DFT results

Task: estimate the HSE06 result for trigonal Ru3AsP [P-3m1] (2 + 2 superlattice).
Answer: computed band gap 0.00 eV

Task: estimate the HSE06 result for CdHgSe2 [P4/mmm] (1 + 1 superlattice).
Answer: computed band gap 0.00 eV

In experiments on CuNiO2 (phase not stated), the band gap is 2.4 eV (sol-gel film, grain size 115 nm).
Task: estimate the r2SCAN result for CuNiO2 [P-4m2] (2 + 2 superlattice).
Answer: computed band gap 0.00 eV

Q: What does HSE06 give for monoclinic SnGe4C [Cm]?
A: The computed band gap is 0.00 eV.

Q: What does PBEsol give for tetragonal Zn2SnGeAs4 [I-4] (1 + 1 superlattice) (remark: doubtful: the gap is so narrow that the bands may be crossed or inverted)?
A: The computed band gap is 0.02 eV.

Task: estimate the r2SCAN result for tetragonal Gd2SbO2 [I4/mmm].
Answer: computed band gap 0.00 eV

Q: What does HSE06 give for half-Heusler YbPtSb?
A: The computed band gap is 0.00 eV.

Task: estimate the HSE12s+SOC result for rhombohedral CdHgSeS [R3m] (1 + 1 superlattice).
Answer: computed band gap 0.00 eV

Q: What does HSE06 give for orthorhombic Ti2Co2SiGe [Pmc2_1] (4 + 4 superlattice)?
A: The computed band gap is 0.00 eV.

Task: estimate the B3LYP result for tetragonal MgAl2Se4 [I-4].
Answer: computed band gap 4.12 eV

Q: What does r2SCAN give for monoclinic NaAgCd2In2S6 [Pc] (2 + 2 superlattice)?
A: The computed band gap is 1.09 eV.

Task: estimate the PBEsol result for monoclinic BaSiGe [P2/m] (1 + 1 superlattice).
Answer: computed band gap 0.00 eV

Q: What does HSE06 give for tetragonal InGa3N2As2 [P-4m2]?
A: The computed band gap is 0.00 eV.

Task: estimate the HSE06 result for orthorhombic CrMnO4 [Cmcm] (remark: not the ground state).
Answer: computed band gap 0.52 eV

In the lab, AgGaSe2 (chalcopyrite, I-42d) shows a band gap of 1.83 eV (300 K).
Q: What does r2SCAN give for tetragonal AGSe [P-4m2]?
A: The computed band gap is 0.35 eV.

Task: estimate the AM05 result for monoclinic AgAlGaS3Br [Pm] (2 + 2 superlattice).
Answer: computed band gap 1.68 eV

Experimentally, ZnTiO3 (R-3) has a band gap of 3.1 eV.
Q: What does HSE06 give for LiNbO3-type ZnTiO3 [R3c]?
A: The computed band gap is 4.61 eV.

Task: estimate the r2SCAN result for monoclinic TaCuNiPd [P2_1/m] (1 + 1 superlattice).
Answer: computed band gap 0.00 eV

Task: estimate the LAK result for tetragonal Li4AgAuSb2 [P-4m2] (2 + 2 superlattice) (remark: doubtful: the gap is so narrow that the bands may be crossed or inverted).
Answer: computed band gap 0.10 eV

Q: What does r2SCAN give for Sn3Te [P4/mmm]?
A: The computed band gap is 0.00 eV.

Q: What does HSE06 give for monoclinic TaVCo2Ni2Si6 [Pm] (2 + 2 superlattice)?
A: The computed band gap is 0.21 eV.

Task: estimate the PBEsol+DMFT result for tetragonal TiFe2Ga [P4/mmm].
Answer: computed band gap 0.00 eV

Q: What does r2SCAN give for InBi [P4/nmm] (remark: doubtful: it relaxed to a cell whose proportions differ from the given one's by over 8%)?
A: The computed band gap is 0.00 eV.

Q: What does HISS give for orthorhombic Li2SiTe3 [Imm2]?
A: The computed band gap is 1.15 eV.

Q: What does r2SCAN give for monoclinic Cs2HfF4Br2 [C2/m]?
A: The computed band gap is 5.59 eV.

Task: estimate the HSE06+D3(BJ) result for monoclinic ZrTiSe2S2 [Pm] (1 + 1 superlattice).
Answer: computed band gap 0.65 eV

Q: What does vdW-DF-cx give for trigonal Co4Al4GaGe [P-3m1] (1 + 1 superlattice)?
A: The computed band gap is 0.00 eV.

Experiment gives SnSe (phase not stated) a band gap of 0.9 eV (indirect, bulk).
Task: estimate the N12-SX result for SnSe [P21/m].
Answer: computed band gap 0.62 eV

Q: What does HSE06+D3(BJ) give for rhombohedral NbSeS [R3m] (1 + 1 superlattice)?
A: The computed band gap is 0.00 eV.

Q: What does r2SCAN give for Ba2ZrPbO6 [C2/m]?
A: The computed band gap is 2.64 eV.

Task: estimate the HSE06 result for orthorhombic FeRuAlP [Pmm2] (1 + 1 superlattice) (remark: doubtful: the cell isn't fully relaxed).
Answer: computed band gap 0.00 eV

Q: What does PBEsol give for trigonal Cr6SnGe [P-3m1] (2 + 2 superlattice)?
A: The computed band gap is 0.00 eV.